Calculated properties

- orthorhombic ZnCd4Te5(100) surface [Imm2], 9.2 Å thick film: DFT-HSE06 conduction band minimum below the vacuum level 3.61 eV
- trigonal Ga2AsSb(11-20) surface [P3m1], 8.3 Å thick film: DFT-PBEsol conduction band minimum below the vacuum level 3.94 eV